First-principles data

We ran HSE06-D3(BJ)//r²SCAN+rVV10 on the reaction O-H* + HfCl4 → O-HfCl3* + HCl at a full inhibitor layer of p-toluidine (bound by toluidine + OH* → C7H8N* + H2O; 4.2 per nm²) on amorphous HfO2 with 6.7 OH/nm² (1.19 nm² cell) (remark: not checked against measurements; an unconfirmed saddle; one patch of a glass that a learned potential made; other bonds change too) and found that its E_TS relative to the separated reactants is 1.07 eV, its activation barrier from the adsorbed state is 1.57 eV and its E_TS(inhibited) − E_TS(uninhibited), each at its best site is 2.83 eV.